Formula  Symmetry  Method  Remark  Bulk elastic modulus [GPa]
Na2Be2AsP  Imma  MACE-MPA-0 (machine-learned potential)  -  48
ordered Hf0.75Zr0.25  Pmm2  PBEsol  -  110
Rb2MgCl2Br2  I4/mmm  HISS  -  20
BaSrPtSi  R3m  PBEsol  -  22
Na3O4F  I4/mmm  PBEsol  -  41
K2AuBr3Cl  Amm2  HSE06  -  11
Y3Co2Zn  P4/mmm  PBEsol  -  83
AlZn3  R-3m  PBEsol  -  85
Sr3AsIBr2  P4/mmm  HSEsol  -  32
Mg3NbIr4  P4/mmm  SevenNet-0 (machine-learned potential)  -  171
KSrRhH6  F-43m  PET-OMAD-S (machine-learned potential)  -  34
Ga4Al2Sb3P3  P3m1  PBEsol  -  63
ordered KNa0.5Li0.5Te0.25Se0.75  Fmm2  PBEsol  -  22
VCoGe  F-43m  r²SCAN  -  195
Cu2HgSiS4  I-42m  PBEsol  -  85
Hf2TiRuN4  P2/m  MACE-MPA-0 (machine-learned potential)  -  193
TiIr3  R-3m  PBEsol  -  329
Mg2Sc2Au3Zn  P-4m2  PET-OMat-S (machine-learned potential)  -  89
VZn3  Fm-3m  HSE06  -  88
La2CdAl7  P4mm  HSE06  -  71
Ga2Al4N5P  P3m1  PBEsol  -  163
FeNi5Zn2C2  I4/mmm  PET-OMat-S (machine-learned potential)  -  200
In5Ga2N7  R3m  PBEsol  -  145
LuSc2N  R-3m  MACE-MPA-0 (machine-learned potential)  -  85
SbP5  Cm  PET-MAD-S 1.6+D3(BJ) (machine-learned potential)  -  28
Na2YCuI5Br  P1  PBEsol  -  13
In4AlP4Sb  Imm2  PBEsol  -  64
zinc tantalate (ZnTa2O6)  C2  HSE06  -  113
Ti4InGeN2  P-6m2  PBEsol  -  166
Rb2CuBr3Cl  Amm2  PBEsol  not the ground state  10
ordered Sc0.5In0.5N  P4/nmm  PET-OMat-S (machine-learned potential)  -  177
Ca2AuP  Fm-3m  r²SCAN  -  59